{"compound": "a bilayer of α-In2Se3-type In2S3 (fourfold side down) on α-In2Se3-type In2S3 (fourfold side up) sliding from AcBbA BaAcB to AcBbA CbBaC stacking", "system": "sites lettered from the bottom, anions in capitals", "method": "optB86b-vdW", "remark": "not checked against measurements; a layer's own planes slip at some shifts, so it may keep its form only by symmetry", "peak interlayer shear stress (out of AcBbA CbBaC stacking) [MPa]": 372}